{"formula": "cubic Sr2AgBi", "sg": "No. 225", "xc": "DFT-HSE06", "remark": "doubtful: it includes the strain energy of another functional's geometry", "total energy with respect to the P4/mmm structure (form 1) [meV atom⁻¹]": -124.4}